Computed values

rock-salt rubidium chloride by HSE06@PBE → calculated band gap 6.33 eV [measured: band gap 8.2 eV (rocksalt, 80 K, direct, Γ15(3/2)-Γ1 interband threshold, optical absorption)]
cuprous phosphide (P63/mmc) by r²SCAN+rVV10 → density of states N(E) averaged over approximately EF ± 0.2 eV 0.067 states/eV per atom